Computed values

With MACE-MPA-0 (machine-learned potential), we obtain for Mo₂Co₃Pt₃ [Pmmm] a shear modulus (Hill average) of 129.7 GPa and a Young's modulus (Hill average) of 332.1 GPa.

With PW91, we obtain for Cu2ScGaO4 [P-3m1] (remark: doubtful) a hole mass (harmonic mean over directions) of 1.466 m_e.